First-principles data

CuAu-ordered GaAlN2 (P-4m2), -1.5% strain applied along the [001] axis / revTPSS / calculated VBM–CBM gap 2.73 eV
rhombohedral molybdenum disulphide / HSE06@PBE / calculated VBM–CBM gap 1.24 eV
anatase (titania) / GW (G0W0 from PBEsol) / calculated VBM–CBM gap 3.68 eV; vs measured: band gap = 3.2 eV (anatase)
CdHgTe2 (R3m) / r2SCAN meta-GGA / formation energy per atom -0.38 eV atom⁻¹
Bi8Se9 (R-3m) / GFN1-xTB (tight binding) / bulk elastic modulus 53 GPa
SnGe3Si12 (Cm), +1.6% biaxial strain parallel to (100) / DFT (PBEsol) / largest Ge–ligand distance in the first coordination shell 2.458 angstrom / perpendicular strain ε_⊥ along the (100) normal -1.010 %
AgCuAs2S2 (Pmn2_1) / r²SCAN+D4 / formation energy per atom -0.20 eV atom⁻¹
Ag3Cu2NiSn2 (Pmm2) / MACE-MPA-0 (machine-learned potential) / Hill-averaged shear modulus G_H 23.53 GPa / Young's modulus E in the Hill approximation 64.60 GPa / ν_H 0.373 / v_L (polycrystal) 3.542 km/s / speed of sound (shear waves, polycrystal) 1.595 km/s / Debye temperature Θ_D from the average sound velocity 209.3 K
GeSi2 (P3m1) / revPBE (remark: doubtful: it includes the strain energy of another functional's geometry) / formation energy per atom 0.04 eV atom⁻¹
scandia (Sc2O3) (R-3c) / DFT (PBEsol) / length of lattice vector a 5.312 angstrom / cell length c 14.13 angstrom / ρ 3.980 g/cm³ / average distance from each atom to its closest neighbor 2.056 angstrom / min. NN distance for Sc 2.056 angstrom; vs measured: Sc2O3 (cubic, Ia-3): density = 3.841 g/cm³ (theoretical density)
MgNiO2 (P-3m1) / revPBE / net magnetic moment μ 0.50 μB/atom
InScN2 (P3m1), P3m1 order with 38% unlike pairs / DFT (PBE) (remark: doubtful: it includes the strain energy of another functional's geometry) / formation energy per atom -0.79 eV atom⁻¹